According to r2SCAN+rVV10, CdGa2GeN4 (I-42m) has a shear modulus of 91 GPa and a Young's modulus of 233 GPa.
At the r2SCAN+U level, HfW2O8 (P213) shows a shear modulus of 34 GPa and a Young's modulus of 92 GPa.